ferroelectric orthorhombic hafnium oxide, Ti dopant on a Hf site next to a H interstitial defect, charge -3, spin 1, about C1 symmetry, nucleus: Hf with 7 O at 2.04 to 2.28 Å, 3.51 Å from the atom with the most spin; r2SCAN on HSE06 geometries (remark: hardly checked against measurements for such a metal; the electron may be partly the host's own; the isotropic part lacks core polarization); A<sub>iso</sub>(¹⁷⁷Hf): 1.97 MHz; axial part (A∥ − A<sub>iso</sub>)/2 of the ¹⁷⁷Hf hyperfine tensor: 0.13 MHz
alpha-alumina, Hf dopant on an Al site next to a Si dopant on an Al site, charge +1, spin 1/2, about C3 symmetry, nucleus: Hf with 6 O at 2.04 to 2.07 Å, part of the defect, 2.7 Å from the atom with the most spin; PBEsol on HSE06 geometries (remark: this charge is never the stable one; the isotropic part lacks core polarization); A<sub>iso</sub>(¹⁷⁷Hf): 4.15 MHz; axial part (A∥ − A<sub>iso</sub>)/2 of the ¹⁷⁷Hf hyperfine tensor: 4.56 MHz